First-principles data

Task: estimate the DFT-PBEsol result for SrMgCdAs2O8 [R3] (remark: doubtful: the cell and its end members may not have kept one structure).
Answer: SrMg2As2O8–SrCd2As2O8 mixing energy (R-3 endmembers as reference) 16.79 meV per atom